formula & symmetry & system & method & remark & mean electron mass [m_e] & experimental value \\
\hline
In2N4ScY & P2/m & - & GGA-PBE & - & 0.27 & - \\
O3SrTi & P63/mmc & - & RPBE & - & 0.65 & O3SrTi (Pm-3m): electron mass = 1.3 m_e (density-of-states, degenerate n-type, Schottky barrier tunnelling) \\
Cl6Cs2GaLi & P4/mmm & - & GGA-PBE & - & 0.69 & - \\
GeHfO8Zr2 & P-4m2 & - & GGA-PBEsol & - & 0.34 & - \\
InN2Sc & P3m1 & - & GGA-PBE & - & 0.20 & - \\
ferroelectric LiO3Ta & R3c & biaxially strained by +1.2% in the (11-20) plane & vdW-DF-cx & - & 0.84 & - \\
GeN4SiSn2 & Pmc21 & - & GGA-PBEsol & - & 0.29 & - \\
SnSiC2 & P63mc & +4.5% shear strain between [1-100] and [0001] & revPBE & doubtful & 0.31 & - \\
Ca4PSbO & I4mm & -0.8% biaxial strain in the (001) plane & GGA-PBE & - & 0.26 & - \\
SnSi4C5 & Imm2 & +1% biaxial strain in the (001) plane & GFN1-xTB (tight binding) & doubtful & 0.46 & - \\
Bi3Li2NaS6 & C2/m & biaxially strained by +1.5% in the (010) plane & PBE+D4 & - & 0.25 & - \\
O8SiTi3 & Cmmm & shear strain of +3.6% between the [010] and [100] directions & GGA-PBEsol & doubtful & 1.07 & - \\